DFT results

Within GLLB-SC, MgCu$_2$SiS$_4$ in Pmn2$_1$, #31 is found to have a conduction-band effective mass of 0.26 m_0.